triclinic FeGe<sub>3</sub> (P-1, #2)
functional: r²SCAN
nearest neighbours (Fe–Ge): 2.39 Å